| formula | symmetry | system | functional | remark | result |
|---|---|---|---|---|---|
| zircon-type ZrSiO$_4$ | - | interstitial tungsten atom (W$_{\mathrm{i}}$) | HSE06 | a lower state may be missing; spin-orbit coupling matters here, and is left out; less sure for a partly filled d or f shell; the host's gap may be too narrow; this method missed its lab check | transition level above valence band (+5/+4) 2.54 eV; transition level below conduction band (+5/+4) 3.91 eV; transition level above valence band (+4/+3) 2.88 eV; transition level below conduction band (+4/+3) 3.57 eV |
| Si-alloyed polar Pca2₁ Hf$_{0.75}$Zr$_{0.25}$O$_2$ with Si on 6.25% of cation sites | - | stress-free, one quasi-random Hf23Zr7Si2O64 cell | r2SCAN+rVV10 | not checked against measurements | lattice constant a 5.281 Å; lattice constant b 4.997 Å; lattice constant c 5.027 Å |
| 2×1-reconstructed Si(001) with rebonded SB steps, otherwise H-terminated | - | reaction Si2Cl6(g) → SiCl3* + SiCl3* (dissociative adsorption) at two neighbouring rebonded atoms at a step's foot (bare Si and bare Si), 4.73 nm² cell | RPBE//r2SCAN+rVV10 | not checked against measurements | adsorption energy before reaction (negative if bound) 0.05 eV; reaction energy (from the separated reactants to the product) -1.62 eV |
| bare anatase-phase TiO$_2$ (101) substrate | - | I atom (bonded to Hf) of intact adsorbed HfI4, coverage 0.86 per nm² | r2SCAN on r2SCAN+rVV10 geometries | - | Bader charge of I (ground state) -0.53 e; Bader charge of I (with the core hole, counting its charge) 0.11 e; adsorbate's gain of Bader electrons with the core hole (which overstates the charge transfer) 0.31 |
| 4H-SiC | P63mc | P on Si's site next to interstitial N, 4H polytype, charge +1, C1 symmetry | RPBE at r2SCAN's lattice | - | bond length N-C (at the defect) 1.367 Å; mean distance from P to 3 C neighbours (for the defect's P) 1.778 Å |
| Cu2O | Pn-3m | Zn on Cu's site, net spin 0 μB at charge +1 and 1 μB at charge 0 | HISS | such values missed their lab check | relaxation energy (charge +1, from the geometry of charge 0) 0.47 eV; Huang Rhys factor (charge +1, from the geometry of charge 0) 44; effective phonon energy (charge +1, along the +1/0 configuration coordinate) 10 meV; relaxation energy (charge 0, from the geometry of charge +1) 0.42 eV; Huang Rhys factor (charge 0, from the geometry of charge +1) 25; effective phonon energy (charge 0, along the +1/0 configuration coordinate) 16 meV |
| monoclinic ZrO2 | P21/c | F on O's site next to La on Zr's site, charge 0, on the O site with 3 Zr at 2.05 to 2.16 Å | r²SCAN | - | Bader charge of O (mean over 2 atoms 3.7 Å from the defect's centre) -1.33 e; Bader charge of O (one atom 3.8 Å from the defect's centre) -1.35 e; Bader charge of O (one atom 4.7 Å from the defect's centre) -1.35 e; Bader charge of O (one atom 4.9 Å from the defect's centre) -1.35 e; Bader charge of O (one atom 5.4 Å from the defect's centre) -1.30 e |
| SiH$_4$ adsorbed on the Co/Si-terminated (100) surface of CoSi at an acetylacetonate precoverage of 2.6 nm⁻² | - | 1.56 nm² cell, acac: acetylacetonate | optB88-vdW//rev-vdW-DF2 | the same calculation in rev-vdW-DF2 missed its lab check on clean surfaces | adsorption energy (negative if bound) -0.86 eV |
| clean AlN(10$\bar{1}$0) | - | F atom (bonded to Al of the surface; the higher in binding energy of 2 such) of reacted MoF6 (split into F4Mo (on Al and N) and 2 × F (on Al)), coverage 1.08 per nm² | r2SCAN+rVV10 | other products may be lower | bond length F-Al (to the surface) 1.66 Å; height above the adsorbate-free surface's top heavy atom 1.7 Å |
| YAG (yttrium aluminium garnet) | Ia$\bar{3}$d | substitutional iridium impurity at the aluminum site (Ir$_{\mathrm{Al}}$), on the 16a site with 6 O neighbours at a mean 1.92 Å | HSE06 | spin-orbit coupling matters here, and is left out; less sure for a partly filled d or f shell; a charge may not be stable; the carriers may be the host's own; the host's gap may be too narrow | transition level above valence band (0/-1) 5.82 eV; transition level below conduction band (0/-1) 0.46 eV; transition level above valence band (-1/-2) 5.85 eV; transition level below conduction band (-1/-2) 0.44 eV |
| β-trisilicon tetranitride | - | substitutional rhodium impurity at the silicon site (Rh$_{\mathrm{Si}}$), charge 0, spin 1/2, about Cs symmetry, nucleus: Si with 4 N at 1.71 to 1.75 Å, 2.96 Å from the atom with the most spin, mean of 2 alike | r2SCAN on HSE06 geometries | - | net spin on the atom (in its Voronoi cell) 0.003 electrons |
| 5-layer stack of InSe in AbbA BccB CaaC AbbA CaaC stacking | - | sites lettered from the bottom, anions in capitals | HSE06 on r2SCAN+rVV10 geometries | not checked against measurements | conduction band minimum relative to the vacuum above (at Γ) -4.454 eV; share of the conduction band minimum on layer 1 from the bottom 12 %; share of the conduction band minimum on layer 2 from the bottom 22 %; share of the conduction band minimum on layer 3 from the bottom 28 %; share of the conduction band minimum on layer 4 from the bottom 25 %; share of the conduction band minimum on layer 5 from the bottom 14 % |
| B out-diffusion at the stepped Ru(10$\bar{1}$5) surface | - | 1.0 B atoms/nm², from its most stable site up to 2.15 Å deep to that on the surface | BEEF-vdW on rescaled rev-vdW-DF2 geometries | not checked against measurements; the highest saddle may be that of a move along the surface; the saddle leads to a state with a displaced host atom | overall barrier (without zero-point energy) 0.84 eV |
| adsorbate-free GaAs(111)A in its (2×2) phase | - | neutral S atom on As's site, 1.66 nm² cell | rev-vdW-DF2//r2SCAN+rVV10 | r2SCAN+rVV10 missed its lab check; includes a rearrangement of the surface; may include the trapping of the dopant's carrier | segregation energy from the sixth atomic layer to the second atomic layer (a fourfold site) (negative if favourable) -0.05 eV |
| zinc-blende gallium monophosphide | - | substitutional osmium impurity at the gallium site (Os$_{\mathrm{Ga}}$), net spin 2 μB at charge -1 and 3 μB at charge -2 | HISS | the spin is unsure; such barriers missed their lab check, and real ones can be far lower | classical capture barrier from the configuration-coordinate curves (electron capture at charge -1) 0.06 eV; Marcus capture barrier (electron capture at charge -1) 0.05 eV |
| α-cristobalite SiO2(101) with 4.9 OCH3 per nm² | - | O atom (in HO2; bonded to O, and to C of the surface) of reacted O2 (turned into HO2 (with H from the slab, on C)), coverage 0.61 per nm² | r2SCAN+rVV10 | other products may be lower | bond length O-O 1.46 Å; bond length O-C (to the surface) 1.40 Å; height above the adsorbate-free surface's top heavy atom -0.1 Å |
| SiH$_3$Cl(ads) → SiH$_2$Cl(ads) + H(ads) on Si-terminated PtSi(011), axes b < a < c, at an Si precoverage of 15.8 nm⁻² | - | 1.58 nm² cell | harmonic transition-state theory on optB88-vdW//rev-vdW-DF2 | the same calculation in rev-vdW-DF2 missed its lab check on clean surfaces' barriers; the search may have missed a lower arrangement of the layer | log10 of the forward rate constant in s⁻¹ (200 °C) 5.7; log10 of the forward rate constant in s⁻¹ (300 °C) 6.7; log10 of the forward rate constant in s⁻¹ (400 °C) 7.4; log10 of the reaction probability per collision from the gas (300 °C) -4.6 |
| polar o-Hf$_{0.5}$Zr$_{0.5}$O$_2$ co-doped with cation-site Sc (3.12%) and anion-site H (1.56%) | - | stress-free, one quasi-random Zr16Hf15ScO63H cell, uniform polarization reversal through the tetragonal structure | r2SCAN+rVV10 | this method missed its lab check; real films switch at far lower fields | intrinsic coercive field from the path's steepest slope (forward) 14.1 MV/cm; intrinsic coercive field from the path's steepest slope (backward) 13.8 MV/cm |
| Sb at the Σ19 (116)[1-10] symmetric tilt grain boundary in bcc Mo | - | one solute atom per 0.61 nm² | r²SCAN | this method missed its lab check | segregation energy from a substitutional site in bulk Mo (negative if bound) (most stable site) -1.21 eV |
| Zn$_4$SeS$_3$ | P$\bar{4}$3m | substitutional oxygen impurity at the sulfur site (O$_{\mathrm{S}}$), an ordered alloy | HSE06 | - | only stable charge 0.00 e |
| non-crystalline In-Zn oxide of metal composition In:Zn = 1:2 | - | In atom (bonded to 6 O; 2.56 Å from the defect) at interstitial H (charge -1; as a hydroxyl; nearest metals Zn at 2.3 Å, Zn at 2.5 Å, In at 2.6 Å, In at 2.6 Å and In at 2.8 Å) | HSE06 on r2SCAN geometries | such values missed their lab check, which had only other elements; a learned potential made the glass; it may ionize in a larger cell; metals trap two of the electrons, and in HSE06 such forms are almost never as stable as charge +1; includes a lasting rearrangement of the glass | quadrupole coupling C_Q of ¹¹⁵In 71 MHz |
| a free-standing (001) film of 6 cation layers cut from antipolar orthorhombic (Pbca) Hf0.5Zr0.5O2 | - | indexed on a 10.0 × 5.2 × 5.1 Å cell, Hf and Zr in alternate planes, at +1.5% biaxial strain, bare | one-shot HSE06 on r2SCAN+rVV10 orbitals and geometries | not checked against measurements; it may have no barrier to the lower form; only metastable | surface energy (mean of both faces, relative to the equally strained crystal) 1.6 J/m2; energy relative to the bulk monoclinic (P21/c) phase without strain 537.9 meV per cation |
| wurtzite zinc monoxide | - | substitutional rhenium impurity at the zinc site (Re$_{\mathrm{Zn}}$), charge +3, spin 1, about C3v symmetry, nucleus: Re with 5 O at 1.86 to 2.10 Å, part of the defect and with the most spin | PBEsol on HSE06 geometries | - | net spin on the atom (in its Voronoi cell) 1.333 electrons |
| bixbyite yttrium sesquioxide | - | substitutional bismuth impurity at the yttrium site (Bi$_{\mathrm{Y}}$), on the Y site with 6 O neighbours at a mean 2.28 Å, net spin 0 μB at charge +2 and 1 μB at charge +1 | HSE06 + one-dimensional multiphonon theory | one charge is never the lowest (negative U); from an extrapolated curve; other routes probably dominate; such values missed their lab check badly, and real capture can be far faster | direct multiphonon capture cross-section at 300 K (electron capture at charge +2) 2.1e-21 cm²; direct multiphonon capture cross-section at 150 K (electron capture at charge +2) 8e-22 cm²; direct multiphonon capture cross-section at 450 K (electron capture at charge +2) 1.5e-20 cm²; direct multiphonon capture coefficient at 300 K (electron capture at charge +2) 3.4e-14 cm³/s; activation energy of the capture cross-section near 300 K (electron capture at charge +2) 0.09 eV |